Computed values

formula & symmetry & system & method & computed band gap [eV] \\
\hline
BaZrSb2O8 & P-3m1 & on the lattice of BaZrP2O8 & LDA & 2.6 \\